Computed values

## otherwise hydrogen-terminated Si(110) surface, reaction Si3H8(g) → Si3H7* + H* (dissociative adsorption) at two bonded surface atoms (bare Si and bare Si), lateral cell size 1.25 nm²
r2SCAN+rVV10 results
zero-point correction to the activation barrier (from the adsorbed state): -0.01 eV
zero-point correction to the transition-state energy (relative to the separated reactants): 0.02 eV
zero-point correction to the adsorption energy before reaction: 0.02 eV
zero-point correction to the reaction energy (from the separated reactants to the product): 0.05 eV

## α-cristobalite SiO₂(101) terminated by 4.9 non-geminal single silanol groups per nm², reaction O-SiH(NMe2)2* + H → O-Si(NMe2)2* + H2 (hydrogen abstraction by a radical; following O-H* + SiH(NMe2)3 → O-SiH(NMe2)2* + HNMe2; the grafted Si is bonded to one O of the surface), lateral cell area of 1.63 nm²
r2SCAN+rVV10 results
zero-point correction to the activation barrier (from the adsorbed state): -0.05 eV
zero-point correction to the transition-state energy (relative to the separated reactants): -0.04 eV
zero-point correction to the adsorption energy before reaction: 0.01 eV
zero-point correction to the reaction energy (from the separated reactants to the separated products): 0.02 eV